Simulation summary

MoBiN3 (C2/c, #15) was studied in r²SCAN, where its cell volume per atom equals 17.0 Å³/atom.